Q: What does LAK give for Pt3TiTa4 [Cmmm, no. 65] (remark: doubtful: it includes the strain energy of another functional's geometry)?
A: The formation energy referenced to the Cmmm phases of Ta5Pt3 and Ti5Pt3 is 4.256 meV atom⁻¹.